Simulation summary

Q: What does r2SCAN give for Os1 Sb1 Te1 [P2₁/c, No. 14]?
A: The incompressibility is 127 GPa.

Q: What does r2SCAN+rVV10 give for Nd4 O4 S3 [Amm2, No. 38]?
A: The density ρ is 5.93 g/cm³ and the decomposition energy (negative if stable) is 10 meV atom⁻¹.

Task: estimate the r2SCAN result for Ge3 Sb1 Th4 [Cmmm, No. 65].
Answer: average formation energy E_f for a vacancy set 2.94 eV

Q: What does HSE06 give for spinel CdAl₂S₄ [Fd3̄m, No. 227]?
A: The calculated E_gap is 3.54 eV.
In experiments on CdAl2S4 (tetragonal, I-4), the band gap is 4.2 eV (approximate).

Task: estimate the r2SCAN result for ZrSiO4 [I41/amd].
Answer: density ρ 4.63 g/cm³, decomposition energy (negative if stable) -41 meV atom⁻¹ and cohesive energy of the solid 7.02 eV/atom
Experimentally, it has a density of 4670 kg/m³ (zircon).

Task: estimate the r2SCAN result for Mn2 Pd3(105) surface [I4/mmm, No. 139] (slab: large).
Answer: adsorption energy of CO calculated with the r²SCAN functional -1.25 eV

Q: What does r2SCAN give for Cr2 Ga1 Mn3(001) surface [P4/mmm, No. 123]?
A: The E_ads(H) from r2SCAN is -0.339 eV, the adsorption energy of CO calculated with the r²SCAN functional is -1.40 eV and the r2SCAN adsorption energy of H relative to that of CO is 1.06 eV.

Q: What does r2SCAN give for Ni15 Si24 Ta1(0001) surface [P3m1, No. 156] (no spin)?
A: The surface energy per unit area is 1.68 J/m².